Q: What does r2SCAN give for Nb12InGa3 in No. 47?
A: The first-neighbor distance r(Nb–Nb) is 2.48 angstrom, the shortest Nb–Ga bond length is 2.84 angstrom and the shortest Nb–In bond length is 2.93 angstrom.

Q: What does r²SCAN+U give for VPO4 in No. 9?
A: The shortest P–O bond length is 1.50 angstrom and the shortest V–O bond length is 2.00 angstrom.

Task: estimate the r2SCAN result for BaPdGaSn in No. 160.
Answer: shortest Pd–Ga bond length 2.61 angstrom, shortest Pd–Sn bond length 2.78 angstrom and shortest Ba–Ga bond length 3.44 angstrom

Q: What does r2SCAN give for BaIrO3 in No. 15?
A: The shortest Ir–O bond length is 1.99 angstrom and the shortest Ba–O bond length is 2.64 angstrom.

Q: What does r2SCAN give for Sr7Al4Sn9 in Fmm2?
A: The shortest Al–Sn bond length is 2.58 angstrom and the shortest Sr–Sn bond length is 3.21 angstrom.

Task: estimate the r2SCAN result for ScMgIn in No. 194.
Answer: shortest Mg–In bond length 2.80 angstrom and shortest Sc–Mg bond length 3.24 angstrom

Q: What does r2SCAN give for Sc2FeAl in No. 123?
A: The shortest Sc–Fe bond length is 2.77 angstrom and the shortest Sc–Al bond length is 2.97 angstrom.

Q: What does r2SCAN give for RhPdPtCu in No. 99?
A: The shortest Pd–Cu bond length is 2.63 angstrom, the shortest Pt–Cu bond length is 2.64 angstrom and the shortest Rh–Pt bond length is 2.74 angstrom.

Task: estimate the r2SCAN result for Sc3Ga in No. 194.
Answer: first-neighbor distance r(Sc–Sc) 3.01 angstrom and shortest Sc–Ga bond length 3.06 angstrom

Q: What does r²SCAN+rVV10 give for La4SbPTe2 in P2/m?
A: The shortest La–P bond length is 3.03 angstrom, the shortest La–Sb bond length is 3.16 angstrom and the shortest La–Te bond length is 3.22 angstrom.

Q: What does r2SCAN give for Cu3MgTe4 in No. 215?
A: The shortest Cu–Te bond length is 2.61 angstrom and the shortest Mg–Te bond length is 2.75 angstrom.

Task: estimate the r2SCAN result for FeRhPd6 in No. 123.
Answer: shortest Fe–Pd bond length 2.72 angstrom, first-neighbor distance r(Pd–Pd) 2.72 angstrom and shortest Rh–Pd bond length 2.74 angstrom

Task: estimate the r²SCAN+rVV10 result for YCuSnTeSe2 in No. 63.
Answer: shortest Cu–Se bond length 2.45 angstrom, shortest Cu–Te bond length 2.65 angstrom, shortest Y–Se bond length 2.86 angstrom and shortest Sn–Se bond length 3.04 angstrom

Q: What does r2SCAN give for Cu3CdTi4O12 in No. 204?
A: The shortest Cu–O bond length is 1.95 angstrom, the shortest Ti–O bond length is 1.96 angstrom and the shortest Cd–O bond length is 2.61 angstrom.

Q: What does r2SCAN give for K6TeO6 in R-3?
A: The shortest Te–O bond length is 1.98 angstrom and the shortest K–O bond length is 2.60 angstrom.

Task: estimate the r2SCAN result for Ti2Ni2In in No. 127.
Answer: first-neighbor distance r(Ni–Ni) 2.47 angstrom, shortest Ti–Ni bond length 2.54 angstrom and shortest Ni–In bond length 2.74 angstrom

Q: What does r2SCAN give for Th2Ta2O9 in No. 20?
A: The shortest Ta–O bond length is 1.91 angstrom and the shortest Th–O bond length is 2.22 angstrom.

Task: estimate the r2SCAN result for BaTa2V2O11 in R-3m.
Answer: shortest V–O bond length 1.64 angstrom, shortest Ta–O bond length 1.90 angstrom and shortest Ba–O bond length 2.82 angstrom

Q: What does r2SCAN give for ScCu6Si2 in No. 123?
A: The first-neighbor distance r(Si–Si) is 2.29 angstrom, the shortest Cu–Si bond length is 2.31 angstrom, the first-neighbor distance r(Cu–Cu) is 2.50 angstrom and the shortest Sc–Si bond length is 2.94 angstrom.

Q: What does r2SCAN give for Li3CeSc2Se6 in No. 12?
A: The shortest Li–Se bond length is 2.69 angstrom, the shortest Sc–Se bond length is 2.73 angstrom and the shortest Ce–Se bond length is 2.92 angstrom.

Q: What does r2SCAN give for Ti12AlSn3 in No. 47?
A: The first-neighbor distance r(Ti–Ti) is 2.47 angstrom, the shortest Ti–Al bond length is 2.85 angstrom and the shortest Ti–Sn bond length is 2.91 angstrom.

Task: estimate the r2SCAN result for CaIrAs in No. 198.
Answer: shortest Ir–As bond length 2.34 angstrom and shortest Ca–As bond length 3.13 angstrom

Q: What does r2SCAN give for Mg3Pd2Pt2 in No. 12?
A: The shortest Mg–Pt bond length is 2.65 angstrom and the shortest Mg–Pd bond length is 2.69 angstrom.

Q: What does r2SCAN give for Mg5PtZn4 in P4/mmm?
A: The shortest Mg–Pt bond length is 2.73 angstrom and the shortest Mg–Zn bond length is 2.80 angstrom.

Task: estimate the r2SCAN result for Li8PuO6 in No. 148.
Answer: shortest Li–O bond length 1.88 angstrom and shortest Pu–O bond length 2.24 angstrom

Q: What does r2SCAN give for La6PaO12 in No. 148?
A: The shortest Pa–O bond length is 2.19 angstrom and the shortest La–O bond length is 2.37 angstrom.

Task: estimate the r2SCAN result for CaBe2Ge2 in No. 129.
Answer: shortest Be–Ge bond length 2.29 angstrom and shortest Ca–Ge bond length 3.05 angstrom

Task: estimate the r2SCAN result for Rb2PtNp3O12 in No. 166.
Answer: shortest Pt–O bond length 1.98 angstrom, shortest Np–O bond length 1.99 angstrom and shortest Rb–O bond length 3.30 angstrom

Task: estimate the r2SCAN result for LaZrTi in No. 129.
Answer: first-neighbor distance r(Ti–Ti) 2.74 angstrom, shortest Zr–Ti bond length 2.90 angstrom and shortest La–Zr bond length 3.45 angstrom

Task: estimate the r2SCAN result for CaMn4Sb12 in No. 204.
Answer: shortest Mn–Sb bond length 2.73 angstrom and shortest Ca–Sb bond length 3.57 angstrom

Task: estimate the r2SCAN result for RbAu5 in P6/mmm.
Answer: first-neighbor distance r(Au–Au) 2.80 angstrom and shortest Rb–Au bond length 3.37 angstrom

Task: estimate the r2SCAN result for BiCuS3 in No. 62.
Answer: first-neighbor distance r(S–S) 2.11 angstrom, shortest Cu–S bond length 2.25 angstrom and shortest Bi–S bond length 2.73 angstrom